First-principles data

According to B3LYP-D4/C-PCM with 12 explicit outer waters, [Ir(NH3)5(H2O)]⁴⁺(aq) (octahedral coordination, spin doublet) has a mean iridium–ammonia bond length of 2.087 Å, an average Ir–O distance to the coordinated water molecules of 1.972 Å, a H-bond count with outer waters (solute as donor) of 16 and a no. of H-bonds accepted from outer H₂O of 0.00.